Task: estimate the DFT (PBEsol) result for SrSnS2 (R-3m).
Answer: softest optical mode frequency at q = 0 (negative if unstable) 55.42 cm^-1

Q: What does DFT-LDA give for PbSTe (P6₃mc) (lattice fixed to that of SnSTe)?
A: The N(E) within ~0.2 eV of EF is 0.745 states/eV per atom.

Task: estimate the HSE06 hybrid DFT result for TiTaNb₂ (F4̄3m).
Answer: E_form 0.1 eV per atom

Q: What does HSE06 hybrid DFT give for RbSnInBr₄Cl₂ (C2) (ε_biax = -2.4% in the (001) plane, all other strains zero)?
A: The theoretical bandgap is 3.0 eV.